First-principles data

## In-Zn-O in the amorphous phase (In:Zn at. ratio 1:3), O atom (bonded to 4 Zn at 1.90 to 2.06 Å), defect-free, quenched sample 2
DFT (r2SCAN) results
remark: such values missed their lab check; a learned potential made the glass
¹⁷O NMR quadrupolar coupling parameter C_Q: 1.49 MHz
quadrupolar asymmetry: 0.81

## gaseous GaMe2(OCH2CF3), name: dimethyl(2,2,2-trifluoroethoxo)gallium
ωB97M-V//ωB97X-D3(BJ) results
Ga 4p character of the excess-electron orbital in the relaxed anion: 46 %
Ga 4s character of the excess-electron orbital in the relaxed anion: 20 %
C 2p character of the excess-electron orbital in the relaxed anion: 10 %
H 1s character of the excess-electron orbital in the relaxed anion: 6 %
O 2p character of the excess-electron orbital in the relaxed anion: 4 %
excess-electron MO fraction outside the free atoms' occupied AO shells (optimized anion): 11 %